α-cristobalite SiO2(101) surface with 4.9 single silanol groups per nm², Cl atom (in Cl3H2NTa; bonded to Ta; accepting an H bond from O; one of 3 alike) of the adsorbed product of the step O-TaCl4* + NH3 → O-TaCl3(NH2)* + HCl (earlier: TaCl5 binds at O-H and loses Cl as HCl), coverage 0.61 × 10¹⁴ cm⁻² by r²SCAN+rVV10 (remark: the product may have lower forms) → r(Cl-Ta) 2.40 Å, accepted H-bond length (H···acceptor, O donor) 2.14 Å, vertical distance above the highest heavy atom of the adsorbate-free surface 1.2 Å
CH3C(CH)O adsorbed on the Pt(111) surface by rev-vdW-DF2 → shortest interfacial C–Pt bond, adsorbate C to surface Pt 2.07 Å, shortest interfacial O–Pt bond, adsorbate O to surface Pt 2.10 Å, longest C–H bond in the adsorbed species 1.10 Å, longest carbon-carbon bond length in the adsorbate 1.50 Å, adsorbate C–O bond length 1.26 Å
monoclinic ZrO2 (space group P21/c), Mo on Zr's site, charge 0, spin 1, about C1 symmetry, nucleus: Zr with 7 O at 2.05 to 2.28 Å, 3.43 Å from the atom with the most spin by HSE06 (remark: hardly checked against measurements for such a metal; the isotropic part is numerically unsure by about 3 MHz; the isotropic part lacks core polarization) → smallest-magnitude principal value of the ⁹¹Zr hyperfine tensor -4.11 MHz, intermediate-magnitude principal value of the ⁹¹Zr hyperfine tensor -4.65 MHz, ⁹¹Zr hyperfine interaction tensor eigenvalue of greatest magnitude -5.67 MHz
ordered Ga0.125Al0.875N (space group Cm, #8), Nb-on-Ga substitution (Nb_Ga), alloy with an ordered atomic arrangement by r2SCAN → closest niobium–nitrogen distance, charge state +2 1.95 Å, displacement of Nb from the lattice site in charge state +2 0.05 Å, closest niobium–nitrogen distance, charge state +1 1.98 Å, displacement of Nb from the lattice site in charge state +1 0.16 Å, closest niobium–nitrogen distance, charge state 0 2.05 Å, displacement of Nb from the lattice site in charge state 0 0.27 Å
interstitial F atom in the subsurface layers of the Al/Ni-terminated NiAl(110) slab, weakest-bound F at 5.7 atoms/nm² (4/cell), most stable site at 2.15–4.3 Å depth, others still adsorbed by rev-vdW-DF2 (remark: metastable, as a structure with a displaced host atom lies over 1 eV lower) → maximum host-atom displacement induced by all F atoms in the cell 0.93 Å, substrate distortion energy E_dist per cell from all fluorine atoms combined 2.75 eV
hydroxylated hexagonal La2O3(0001) (10.0 OH/nm²), C atom (bonded to O and 2 C, and to O of the surface) of intact adsorbed hexafluoroacetylacetone (enol), coverage 0.83 × 10¹⁴ cm⁻² by PBEsol ΔSCF on r²SCAN+rVV10 geometries (remark: not checked against measurements; one of several forms of this termination; the surface is metastable, as it has a lower form; a bond of the surface opens; a little less sure, as it converged slowly) → C 1s BE shift from the C site in an isolated Hhfac molecule coordinated to O and 2 C (adjacent non-hydrogen atoms at 1.23, 1.43 and 1.54 Å) -2.42 eV
gaseous MoCp(CO)(NO), name: carbonyl(cyclopentadienyl)(nitrosyl)molybdenum by binary-encounter-Bethe (BEB) theory on G0W0 levels//ωB97X-D3(BJ) (remark: not checked against measurements) → total electron-impact ionization cross section Q_ion(8 eV) 0.180 Å², total electron-impact ionization cross section Q_ion(10 eV) 1.26 Å², total electron-impact ionization cross section Q_ion(12 eV) 2.78 Å², total electron-impact ionization cross section Q_ion(15 eV) 5.07 Å², total electron-impact ionization cross section Q_ion(20 eV) 10.0 Å², total electron-impact ionization cross section Q_ion(30 eV) 17.2 Å²
pristine C54 TiSi2(001), C atom (in C3H9Si; bonded to 3 H and Si; one of 2 alike) of reacted SiMe3(OMe) (split into C3H9Si (on Si and Ti) and CH3O (on Ti)), coverage 0.64 × 10¹⁴ cm⁻² by r²SCAN+rVV10 (remark: the thin slab distorts; the surface is metastable, as it has a lower form; other products may be lower) → distance from C to its nearest bonded H neighbour 1.09 Å, longest C–H bond length 1.10 Å, r(C-Si) 1.89 Å, vertical distance above the highest heavy atom of the adsorbate-free surface 3.2 Å
polar orthorhombic (Pca21) Hf0.5Zr0.5O2 with Al on 6.25% of the cation sites and F on 3.12% of the anion sites, unstressed, a single quasi-random Hf15Zr15Al2O62F2 supercell, uniform P reversal in which polar and spacer layers trade places by PBEsol (remark: not checked against measurements) → energy of the polarization-reversed state with respect to the starting state, for a fixed dopant arrangement 27.6 meV per formula unit, P_s = ΔP/2 along the c axis 45.6 μC/cm2
pristine β-Si3N4(0001), C atom (in C5MoO5; bonded to O and Mo, and to N of the surface; C-O 1.35 Å, C-Mo 2.46 Å, C-surface N 1.33 Å) of reacted Mo(CO)6 (split into C5MoO5 (on N and Si) and CO (on N and Si)), coverage 0.67 × 10¹⁴ cm⁻² by PBEsol ΔSCF on r²SCAN+rVV10 geometries (remark: its lab check passed, but had no case like this; the surface is metastable, as it has a lower form; other products may be lower; less sure, as electrons probably drifted into a level that the hole pulls down) → C 1s binding energy (referenced to the vacuum level of the adsorbate-free surface, calibrated to one measured line) 292.46 eV
uncovered (111) face of iridium, band of the bend of CH bonded to two C and Ir (mixed with the C-C stretch of CH bonded to two C and Ir; skeletal bend at CH bonded to two C and Ir; the 5th highest in wavenumber of 6 such; one mode per cell) at the reacting site after the step Pt(MeCp)Me3 → Pt(MeCp)Me2* + Me*, cell area 1.0 nm² by rev-vdW-DF2 (remark: such values missed their lab check in r2SCAN+rVV10; other bonds also changed, which the equation doesn't show; the product may have lower forms) → harmonic vibrational wavenumber ν̃ 700 cm^-1
N2H4* → NH2NH* + H* on Cp-precovered Rh(111) (1.9 Cp/nm²), surface cell area 1.57 nm² by harmonic transition-state theory on rev-vdW-DF2 (remark: this method missed its lab check on clean surfaces' barriers) → log10(k_f/s⁻¹) at 200 °C 5.5, log10(k_f/s⁻¹) at 300 °C 6.6, log10(k_f/s⁻¹) at 400 °C 7.4, log10(k_rev/s⁻¹) at 300 °C, per site at unit coverages 3.2
wurtzite AlN (space group P63mc), Ca on Al's site next to a vacancy of N, charge -1, spin 1/2, about C1 symmetry, nucleus: N with 4 Al at 1.91 to 1.92 Å and 1 Ca at 2.95 Å, 1.92 Å from the atom with the most spin by r²SCAN on HSE06 geometries → ¹⁴N nuclear quadrupole coupling constant 0.16 MHz, net unpaired spin inside the atomic Voronoi polyhedron 0.050 electrons
reactant complex of the gas-phase abstraction Mo(N(CH3)2)4 + CH3 → Mo(CH3NCH2)(N(CH3)2)3 + CH4, multiplicity = 2 by ωB97X-D3(BJ) → scissile C–H bond distance 1.10 Å, MBO of the C–H bond that breaks in the reaction 0.95, C–H distance (bond formed in the reaction) 2.55 Å, Mayer bond order of the C–H bond formed in the reaction 0.00
ordered Hf0.5Zr0.5O2 (space group Pc, #7), C-F pair (C_O–F_O), polar orthorhombic phase, Hf and Zr in alternate (001) planes, charge 0, spin 1/2, on the O site with 1 Hf and 2 Zr at a mean 2.11 Å and the O site with 2 Hf and 2 Zr at a mean 2.19 Å, about C1 symmetry, nucleus: Zr with 6 O at 2.04 to 2.32 Å and 1 C at 2.22 Å, 2.22 Å from the atom with the most spin by PBEsol on HSE06 geometries (remark: this charge is never the stable one; the isotropic part lacks core polarization) → b(⁹¹Zr) (axial hf coupling, A∥ = a + 2b) -7.37 MHz
wet-etch step in which aqueous H2O2 breaks the Zr-O bond of the ZrO2 cluster model Zr(OH)2F-OZr(OH)3 while keeping its own O-O bond, 3 additional explicit waters, etchant concentration 1 mol/L, via initial coordination of the entering group to the metal by PBE0-D3(BJ)/SMD//B3LYP-D4 (remark: this method missed its lab check; the change with temperature is unreliable; the metal has fewer neighbors than in many solids, so may react far more easily than its film; the metal may hold too few waters; ωB97M-V's barriers on metals are below measured ones; forms with a further bridge, which can be much lower, were left out) → log10 of the Eyring rate constant per bond (s⁻¹) at 80 °C and 1 M etchant 5.7
surface reaction CH3OH* → CH3O* + H* over Mo(321) in the presence of 1.8 adsorbed acac groups per nm², 1.67 nm² cell, acac: acetylacetonate by optB88-vdW//rev-vdW-DF2 (remark: the same calculation in rev-vdW-DF2 missed its lab check on clean surfaces' barriers; the layer has a lower arrangement that the search missed; any barrier to entering the layer is left out) → saddle-point energy with respect to the gaseous reactant -0.59 eV
initially bare Au(111), after adsorbing 3.4 Cl per nm², reaction 1/2 Cl2(g) → Cl(surface), 0.87 nm² cell by rev-vdW-DF2//r²SCAN+rVV10 (remark: r2SCAN+rVV10 missed its lab check) → mean energy change of the reaction on going from zero to this coverage -1.03 eV, mean energy of reaction for raising the coverage from 1.1 per nm² to this value -1.02 eV
Sn adatom on free-standing 1H-MoTe2 monolayer with a Mo monovacancy, TS for passing through the sheet by r²SCAN+rVV10 → perpendicular distance from the mid-plane of the sheet 2.02 Å, net Bader charge of Sn 0.57 e, Hirshfeld spin population of Sn, N↑ − N↓ 0.24 μ_B, total spin magnetic moment 0.0 μ_B, r_min(Sn–Te) 2.67 Å, deformation energy of the sheet 1.68 eV
oxygen vacancy (V_O) close to the interface between amorphous HfO2 and amorphous Al2O3, site in the amorphous HfO2 film, 4.1 Å off interface 1, CN = 3 (Hf) by HSE06 (remark: one site in one model; the glass itself may hold the carrier; this method missed its lab check) → Fermi level above the amorphous HfO2 VBM at which charge states 0 and -1 have equal formation energy 4.95 eV, depth of the (0/-1) defect level below the conduction band edge of amorphous HfO2 0.60 eV, Fermi level above the amorphous Al2O3 VBM at which charge states 0 and -1 have equal formation energy 5.12 eV, depth of the (0/-1) defect level below the conduction band edge of amorphous Al2O3 0.32 eV, Fermi level above the amorphous HfO2 VBM at which charge states -1 and -2 have equal formation energy 5.09 eV, depth of the (-1/-2) defect level below the conduction band edge of amorphous HfO2 0.46 eV
CH3OH(a) → CH2OH(a) + H(a) on Ru(0001) precovered with 0.6 p-cymene/nm², 1.59 nm² cell, cymene: p-cymene by RPBE//rev-vdW-DF2 (remark: the clean surface's cell may differ in width) → TS energy shift, covered minus clean surface, gas-referenced 0.11 eV
otherwise H-terminated diamond(001)-(2×1) surface, reaction BH2* → BH* + H* (decomposition of an adsorbed fragment; the group's H moves to a surface C atom that is bonded to its site) at the two atoms of one dimer (C-BH2 and bare C), 1.01 nm² surface cell by r²SCAN+rVV10 (remark: the surface rearranged as it relaxed) → d(H–C) at the TS (bond formed) 1.52 Å, d(B–H) at the TS (bond cleaved) 1.28 Å, lower bound on ν‡ (imaginary mode, absolute value) 1111 cm^-1
amorphous In-Ga-Zn oxide (In:Ga:Zn = 1:4:1), O atom (bonded to 3 Ga at 1.85 to 1.86 Å), defect-free, quenched sample 6 by r2SCAN (remark: such values missed their lab check; a learned potential made the glass) → ¹⁷O quadrupolar coupling constant C_Q 5.08 MHz, EFG tensor asymmetry 0.22
net deposition reaction W(C6H6)2 (g) + 4 SiH3Cl (g) -> WSi2 (s) + 2 SiCl2 (g) + 6 C2H2 (g) + 6 H2 (g) by CCSD(T) with measured sublimation enthalpies and rev-vdW-DF2's formation energy of the solid → enthalpy of reaction at 298 K 11.69 eV
reaction Ni(CH2CHCH2)(Cp)* → Ni(cyclo[CCHCHCHCH])(CH2CHCH2)* + H* on Al-terminated Ni2Al3(10-11) by harmonic transition-state theory on RPBE//rev-vdW-DF2 (remark: an adsorbate's ring lies on the surface, and has nearly left its metal; the path may rise further; only an estimate, as no saddle converged) → log10(k_rev/s⁻¹) at 300 °C, per site at unit coverages -7.5
gas-phase protolysis Co(acac)2 + (CH3)3CNH2 → Co((CH3)3CNH)(acac) + Hacac, Hacac: acetylacetone (enol), acac: acetylacetonate by collision-limit rate theory on PBE0-D3(BJ)//ωB97X-D3(BJ) (remark: the same calculation in ωB97M-V missed its lab check on rates; no saddle was found, and the real rate may be far lower) → log10 k_∞ at 100 °C (upper limit, k_∞ in cm³ molecule⁻¹ s⁻¹) -28.0, log10 k_∞ at 200 °C (upper limit, k_∞ in cm³ molecule⁻¹ s⁻¹) -23.8, log10 k_∞ at 300 °C (upper limit, k_∞ in cm³ molecule⁻¹ s⁻¹) -21.1, log10 k_∞ at 400 °C (upper limit, k_∞ in cm³ molecule⁻¹ s⁻¹) -19.1
hydroxylated anatase TiO2(001) (4.7 terminal OH nm⁻²), reaction OH* + H2S → SH* + H2O (surface group's replacement), 1.28 nm² surface cell by r²SCAN+rVV10 → Bader charge on the reacting Ti atom in the transition state 2.28 e, Bader charge on the reacting O atom in the transition state -1.22 e, Bader charge on the reacting S atom in the transition state -0.35 e, Bader charge on the reacting H atom in the transition state 0.39 e
AlCV2 (space group P63/mmc, #194), Ag-on-vanadium substitution (Ag_V) by r2SCAN (remark: not checked against measurements) → Ag impurity formation energy, referenced to bulk Ag and bulk V 3.60 eV
beta-Ga2O3, Br-on-O substitution (Br_O), charge +2, spin 1/2, on the O site with 3 Ga at a mean 1.91 Å, about C1 symmetry, nucleus: Br with 3 Ga at 2.48 to 2.64 Å and 2 O at 2.51 to 2.81 Å, part of the defect, 2.51 Å from the atom with the most spin by PBEsol on HSE06 geometries (remark: this charge is never the stable one) → quadrupole coupling constant C_Q of ⁷⁹Br 191 MHz, net unpaired spin inside the atomic Voronoi polyhedron 0.254 electrons
scandium-doped HfO2 in the polar Pca2_1 phase, Sc on 6.25% of cation sites with compensating V_O on 1.56% of O sites, Hf30Sc2O63 SQS (one configuration), (111) film strained biaxially by +1%, collective polarization reversal with role reversal of polar and spacer layers by r²SCAN+rVV10 → average displacement of the anions with respect to the cations 0.522 Å, path-averaged Z* per anion -1.94 e
In2O3 in the amorphous state, O atom (bonded to 4 In at 2.16 to 2.60 Å), quenched sample no. 5, free of defects by r2SCAN (remark: such values missed their lab check; a learned potential made the glass) → ¹⁷O quadrupolar coupling constant C_Q -2.55 MHz, EFG tensor asymmetry 0.27
gaseous Cr(CO)5, name: pentacarbonylchromium by r²SCAN-D4//ωB97X-D3(BJ) → electron affinity (adiabatic) 2.42 eV